According to MACE-MPA-0 (machine-learned potential), zinc substituting for gallium (Zn_Ga) in La₂InGa (P4/mmm) (1 in every 8 substituted) has a substitution energy of 0.45 eV.